First-principles data

Task: estimate the r2SCAN meta-GGA result for a Ga atom (bonded to 4 O at 1.82 to 1.94 Å) in a-InGaZnO4 obtained at a quenching rate of 3 K ps⁻¹ (non-defective cell, melt-quench realization 1) (remark: such values missed their lab check; a learned potential made the glass).
Answer: nuclear quadrupole coupling constant C_Q of ⁷¹Ga 19.0 MHz and asymmetry ηQ of the quadrupole coupling tensor 0.53